DFT results

MoFe2Pt3 (space group P4/mmm) by DFT (PBEsol) -> mean atomic volume 13.9 A^3/atom
(110) Co2 Ni3 surface (space group I4/mmm), 3.4 Å film by WC (remark: doubtful: it includes the strain energy of another functional's geometry) -> γ_surf 3.11 J/m2
C1 Ge3 Si4 (space group P-4m2), arsenic substituting for germanium (site 1 of 2), 1 in 12 by HSE06 hybrid DFT -> near-Fermi-level density of states (DOS, window half-width ≈ 0.4 eV) 0.122 states/eV per atom
Ge2 Si1 Sn1 (space group Pmc21), neutral germanium monovacancy (site 4 of 4), 32-atom cell by GAM -> calculated electronic gap between occupied and empty levels 0.000 eV
As2 Ba3 S8 (space group P-3m1) by HSE06 hybrid DFT -> 50th-percentile optical transition energy 7.338 eV
CaCoMnGe2 (space group I-4m2), (100) surface, 3.9 Å film by DFT (PBEsol) -> magnetic moment 0.79 μB/atom
Al5 W1 (space group P6322), chromium substituting for tungsten, 1 in 6 by DFT (PBEsol) -> near-Fermi-level density of states (DOS, window half-width ≈ 0.4 eV) 0.206 states/eV per atom
In2 Mn1 S6 Zr2 (space group C2/m) by AM05 (remark: not the ground state) -> highest spin magnetic moment among all atomic sites 4.414 μB
(110) Ag2 Hf1 Ti1 surface (space group P4mm), 4.7 Å film by DFT (PBEsol) -> γ_surf 1.70 J/m2
N6 Sc1 Y5 (space group C2/m), silicon substituting for nitrogen (site 2 of 2), 1 in 24 by r2SCAN meta-GGA -> cell length a 5.978 angstrom, b 10.35 angstrom, lattice parameter c 5.971 angstrom, mean distance between the dopant and its 6 nearest neighbours 2.632 angstrom, relative change in volume per atom 2.700 %
As1 C4 Nb8 P1 Zn2 (space group Imm2) by vdW-DF3-opt1 (remark: doubtful: it includes the strain energy of another functional's geometry) -> energy relative to the composition-weighted average of Nb4ZnC2P and Nb4ZnC2As in their P-6m2 forms 3.825 meV per atom
(110) Pb1 S1 Sn1 Te1 surface (space group P21/m), 11.0 Å film by r2SCAN meta-GGA -> γ_surf 0.18 J/m2
Ga1 Pt1 Sr1 (space group P-6m2), silicon substituting for gallium, 1 in 8 by DFT (PBEsol) -> near-Fermi-level density of states (DOS, window half-width ≈ 0.4 eV) 0.627 states/eV per atom
TiCoNiAl5 (space group I4mm) by rVV10 (remark: doubtful: it includes the strain energy of another functional's geometry) -> energy relative to the composition-weighted average of TiNi2Al5 and TiCo2Al5 in their I4/mmm forms 0.12 meV per atom
Al1 Bi1 O6 Sr2 (space group I4/m) by r²SCAN+rVV10 -> mean atomic volume 12.4 A^3/atom
Ta4 Ti1 W5 (space group P4/mmm) by PET-OMAD-S (machine-learned potential) -> E_f -0.04 eV/atom
Ga4Al4AsSb7 (space group Cm), Sn substituting for Al (site 4 of 4), 1 in 12 by HSE06 hybrid DFT (remark: doubtful: it includes the strain energy of another functional's geometry) -> substitution energy E_sub 1.50 eV
Th2S2SeH2 (space group R-3m), sheet, 1 layer by rVV10 -> calculated direct band gap 2.988 eV
Cd3 Mg3 S1 Se5 (space group Cm) by DFT (PBEsol) -> mean atomic volume 26.6 A^3/atom
As3 Ge1 Ir4 La2 (space group P-4m2), tin substituting for germanium, 1 in 4 by r²SCAN+SOC -> near-Fermi-level density of states (DOS, window half-width ≈ 0.4 eV) 0.512 states/eV per atom
(001) Ag3 Te2 surface (space group P-421m), 20.5 Å film by r2SCAN meta-GGA -> avg. NN distance r_NN 2.816 angstrom, slab thickness d between the centres of the outermost atoms 18.57 angstrom, smallest interatomic separation 2.746 angstrom
Pd5AgSn3 (space group P63/mcm), (11-20) surface, 7.9 Å film by HSE06 hybrid DFT -> WF 4.48 eV
SrCu2SiS4 (space group I-42m), (100) surface, 15.3 Å film by HSE03 -> electron affinity 3.14 eV
As1 Sb1 Te3 (space group C2/m), silicon substituting for antimony, 1 in 6 by rVV10 -> substitution energy E_sub 0.79 eV